DFT results

We ran rev-vdW-DF2 on r2SCAN+rVV10 geometries on the reaction B-N + HBr → B-Br + H-N of one molecule with one B-N bond in amorphous SiBCN with 8 at.% H (Si₂₈B₂₄N₅₄C₈H₁₀ model) (at one representative 1.43 Å bond, attacked B coordinated to 2 N and 1 C, leaving N coordinated to 2 B and 1 Si at 107° and 120° to that bond) (remark: barely checked against measurements; the glass is a bond-switching model; this glass's gap and easiest reactions may be those of defects; probably about 0.2 eV too low, to judge by coupled cluster on molecules; the highest of 2 saddles; the attacked bond doesn't fully break) and found that its transition-state energy (relative to the free gas and the empty glass) is 2.15 eV and its activation barrier (from the molecule's lowest state beside the bond) is 2.92 eV.
We ran r2SCAN on r2SCAN+rVV10 geometries on the reaction Si-O + HF → Si-F + H-O of one molecule with one Si-O bond in non-crystalline La₂Si₂O₇ (for one 1.61 Å Si–O bond chosen for a low-energy transition state, attacked Si bonded to 4 O, leaving O bonded to 1 Si and 2 La at 121° and 125° to that bond) (remark: barely checked against measurements; a learned potential made the glass; other bonds change too; probably about 0.2 eV too low, to judge by coupled cluster on molecules; the search is unsure in glasses with a metal; the attacked bond doesn't fully break) and found that its transition-state energy (relative to the free gas and the empty glass) is -0.43 eV.